Calculations on TaNbAsP in Imm2 (+1% biaxial strain in the (100) plane, other dimensions held) with DFT-PBE yield a mean distance to the nearest neighbour of 2.577 Å, a shortest distance from Ta to its first shell of neighbours of 2.586 Å and a longest distance from Ta to its first shell of neighbours of 2.650 Å.
Calculations on CoNi3Si8 in Pmmm (uniaxial ε_[001] = +3.6%, ε⊥ = 0) with DFT-PBEsol yield a mean distance to the nearest neighbour of 2.330 Å, a shortest distance from Ni to its first shell of neighbours of 2.329 Å and a longest distance from Ni to its first shell of neighbours of 2.384 Å.
With DFT-PBEsol, we obtain for Pb3STe2 in I4/mmm (uniaxial ε_[001] = +2.4%, ε⊥ = 0) a mean distance to the nearest neighbour of 3.062 Å, a shortest distance from Te to its first shell of neighbours of 3.160 Å and a longest distance from Te to its first shell of neighbours of 3.389 Å.
Calculations on CsCl-type GdCd (using the CaCd cell parameters) with DFT-PBEsol yield a mean distance to the nearest neighbour of 3.268 Å and a mean distance from the Gd site to its 8 nearest neighbours of 3.268 Å.
With DFT-PBE, we obtain for B8N7P in Cm (+1.6% uniaxial strain along [100], other dimensions held) a mean distance to the nearest neighbour of 1.597 Å, a shortest distance from B to its first shell of neighbours of 1.560 Å and a longest distance from B to its first shell of neighbours of 1.853 Å.
Calculations on NbN in P63/mmc (using the HfN cell parameters) with DFT-PBEsol yield a mean distance to the nearest neighbour of 2.248 Å and a mean distance from the Nb site to its 6 nearest neighbours of 2.248 Å.
With DFT-PBE, we obtain for a sheet of ZnBi2Te4 (in-plane strain: +2.4%, biaxial) a mean distance to the nearest neighbour of 3.030 Å, a height between the outermost atoms of 10.55 Å, a shortest distance from Bi to its first shell of neighbours of 3.075 Å and a longest distance from Bi to its first shell of neighbours of 3.317 Å.
Calculations on Yb2SO in P4/mmm (ε_biax = +2% in the (001) plane, all other strains zero) with DFT-PBE (remark: doubtful) yield a mean distance to the nearest neighbour of 2.636 Å, a shortest distance from O to its first shell of neighbours of 2.636 Å and a longest distance from O to its first shell of neighbours of 2.672 Å.